[DFT-LDA] thallium copper selenide (TlCuSe) [#129], 2D sheet, layer number N = 1: electron affinity (EA) = 2.8 eV
[GGA-PBEsol] CaAlAsO(11-20) slab [#186], 5.8 Å thick film: electron affinity (EA) = 3.0 eV
[HLE17] HfS2 [Fd-3m], (001) surface, 10.2 Å film: electron affinity (EA) = 6.1 eV
[HSE] Ge2AlTaO6 [#146], 2D sheet, layer number N = 1: electron affinity (EA) = 2.6 eV